Computed values

Mg12Sr (I4/mmm) was studied in r2SCAN, where its resistivity × MFP, worst axis equals 21.4 ×10⁻¹⁶ Ω m².

Mg2Cu5Zn (P4/mmm) was studied in r2SCAN, where its resistivity × MFP, worst axis equals 8.39 ×10⁻¹⁶ Ω m².

Within r2SCAN+rVV10, BiNiLa2 (Pnma) is found to have a resistivity × MFP, worst axis of 398 ×10⁻¹⁶ Ω m².

Cu4Pd15Rh (P4/mmm) was studied in r2SCAN, where its resistivity × MFP, worst axis equals 11.0 ×10⁻¹⁶ Ω m² and its degree of transport spin polarisation equals 29 %.

Within r2SCAN, AlCuV4C2 (P-6m2) is found to have a resistivity × MFP, worst axis of 40.3 ×10⁻¹⁶ Ω m².

Within r2SCAN, PdScLa (P4/nmm) is found to have a resistivity × MFP, worst axis of 15.5 ×10⁻¹⁶ Ω m².

CuYGe2 (P21/m) was studied in r2SCAN, where its resistivity × MFP, worst axis equals 73.6 ×10⁻¹⁶ Ω m².

Ga2Ag9Ca3 (Immm) was studied in r2SCAN, where its resistivity × MFP, worst axis equals 25.9 ×10⁻¹⁶ Ω m².

ordered LaRh2Ga1.5Al0.5 (P-4m2) was studied in r2SCAN, where its resistivity × MFP, worst axis equals 28.5 ×10⁻¹⁶ Ω m².

Pt2NiIn (I4/mmm) was studied in r2SCAN, where its resistivity × MFP, worst axis equals 11.8 ×10⁻¹⁶ Ω m² and its degree of transport spin polarisation equals 50 %.

MnRhTe4 (P2/m) was studied in r2SCAN+rVV10, where its resistivity × MFP, worst axis equals 53.4 ×10⁻¹⁶ Ω m².

Within r2SCAN, Sn4Ag2Sr3 (C2/m) is found to have a resistivity × MFP, worst axis of 70.1 ×10⁻¹⁶ Ω m².

IrLa5Se4 (I4/mmm) was studied in r2SCAN+rVV10, where its resistivity × MFP, worst axis equals 46.7 ×10⁻¹⁶ Ω m².

Within r2SCAN, GaZnMgBa (R3m) is found to have a resistivity × MFP, worst axis of 35.7 ×10⁻¹⁶ Ω m² and a degree of transport spin polarisation of -15 %.

SnPd6Sc (P4/mmm) was studied in r2SCAN, where its resistivity × MFP, worst axis equals 21.6 ×10⁻¹⁶ Ω m².

Ru6Al5Si (Cmmm) was studied in r2SCAN, where its resistivity × MFP, worst axis equals 8.44 ×10⁻¹⁶ Ω m².

Chevrel-phase Mo6BiSe8 was studied in r2SCAN, where its resistivity × MFP, worst axis equals 63.5 ×10⁻¹⁶ Ω m².

Within r2SCAN, ZnFe3Sb8 (P2/m) is found to have a resistivity × MFP, worst axis of 67.9 ×10⁻¹⁶ Ω m² and a degree of transport spin polarisation of 16 %.

IrRhNiZr (Pmmm) was studied in r2SCAN, where its resistivity × MFP, worst axis equals 11.5 ×10⁻¹⁶ Ω m² and its degree of transport spin polarisation equals -14 %.

Ga2BaAs (Cm) was studied in r2SCAN+rVV10, where its resistivity × MFP, worst axis equals 271 ×10⁻¹⁶ Ω m².

Y5Rh4Pt (P4/mmm) was studied in r2SCAN, where its resistivity × MFP, worst axis equals 18.3 ×10⁻¹⁶ Ω m².

Within r2SCAN+rVV10, GaPtCa2 (R3m) is found to have a resistivity × MFP, worst axis of 17.8 ×10⁻¹⁶ Ω m².

Within r2SCAN, BaRh2In5 (Immm) is found to have a resistivity × MFP, worst axis of 22.4 ×10⁻¹⁶ Ω m².

Within r2SCAN, In5Mg3 (I4/mmm) is found to have a resistivity × MFP, worst axis of 10.8 ×10⁻¹⁶ Ω m².